DFT results

- hydroxylated β-Ga2O3(010), with 5.8 terminal OH and 5.8 bridging OH per nm², Zr atom (in Cl3Zr; bonded to 3 Cl, and to 3 O of the surface) of the adsorbed product of the step O-H* + ZrCl4 → O-ZrCl3* + HCl, coverage 0.73 per nm²: r2SCAN+rVV10 (remark: the product may have lower forms) smallest bonded Zr–Cl distance 2.39 Å, maximum Zr–Cl bond length 2.53 Å, shortest Zr–O bond length to the surface 2.06 Å, max. Zr-O bond length (adsorbate-substrate) 2.21 Å, z coordinate relative to the highest non-hydrogen atom of the slab without adsorbate 0.3 Å